[PBE+D3(BJ)] ZrS2 [P-3m1]: density = 3.946 g/cm³, ⟨dNN⟩ = 2.557 Å, lattice constant a = 3.634 Å, lattice constant c = 5.716 Å, minimum pair distance r_min around Zr sites = 2.557 Å; vs measured: density 3.82 g/cm³ (hexagonal, 298 K), a = 3.661, c = 5.825 Å (CdI2 type)
[DFT-PBE] Ta2RuIrO8 [Cmmm]: density = 9.400 g/cm³, ⟨dNN⟩ = 2.015 Å, lattice constant a = 6.579 Å, b lattice parameter = 6.671 Å, lattice constant c = 6.305 Å, ⟨d⟩ from the Ta site to its 6 NNs = 2.020 Å
[DFT-r2SCAN] InGa2AlSb4 [R3m], -3% uniaxial strain along [0001]: lattice constant a = 4.449 Å, lattice constant c = 42.05 Å, density = 5.310 g/cm³, ⟨dNN⟩ = 2.648 Å, min. Ga–1NN distance = 2.613 Å, longest Ga–X distance (X = first-shell neighbor) = 2.688 Å
[DFT-PBEsol] B3 AlP, -3% uniaxial strain along [110] (remark: without LO-TO splitting): ω_max(Γ) = 447 cm-1; vs measured: unstrained AlP (F-43m): zone-centre TO phonon 54.6 meV (300 K)
[SevenNet-l3i5 (machine-learned potential)] Co3Pt2Pd [P4/mmm] (remark: without LO-TO splitting): ω_max(Γ) = 267 cm-1
[SevenNet-l3i5 (machine-learned potential)] monoclinic Co4 Ge4 Sr1 Zr1 [C2/m] (remark: without LO-TO splitting): ω_max(Γ) = 290 cm-1
[mBJ] monoclinic Ge3 N8 Sn3 [Pm] (remark: doubtful): mh* (harmonic average over directions) = 2.736 m_0
[PBE+D3(BJ)] monoclinic Hf2 Se3 Te1 [Cm], Cm order: energy difference ΔE with respect to the P21/m ordered configuration = 0.891 meV/atom